At the RPBE//rev-vdW-DF2 level, the surface reaction CH3CH2CH_ads → CH3CH2C_ads + H_ads on single-crystal Mo(110) shows an intrinsic activation energy of the surface step, from the adsorbed reactant of 0.11 eV.